Computed values

Formula	Theory	Remark	Hopping rate per path in the easiest direction at 25 °C [s⁻¹]	Hopping rate per path in the easiest direction at 100 °C [s⁻¹]	Hopping rate per path in the easiest direction at 250 °C [s⁻¹]	Hopping rate per path in the easiest direction at 400 °C [s⁻¹]
single Co adatom on Ru(0001) covered by one pseudomorphic Cu layer	transition-state theory on r²SCAN+rVV10	not checked against measurements; the added element's arrangement is assumed; only a scale, as the barrier is under 3 kT	1.5e+11	2.6e+11	5e+11	7.2e+11
a single Mo adatom on one layer of pseudomorphic Pd on Mo(110)	transition-state theory on r²SCAN+rVV10	not checked against measurements; functionals disagree on its spin; the added element's arrangement is assumed	1.5e+07	1.7e+08	2.6e+09	1.2e+10
single Cu adatom on Zn_1ML/Cu(100) (pseudomorphic)	transition-state theory on PBEsol with r²SCAN+rVV10's prefactor	not checked against measurements; the added element's arrangement is assumed	2.8e+09	1.2e+10	5.9e+10	1.5e+11
a single Ni adatom on W(100)	transition-state theory on RPBE with r²SCAN+rVV10's prefactor	the same calculation in r2SCAN+rVV10 missed its lab check on barriers	0.010	8.7	19000	1.4e+06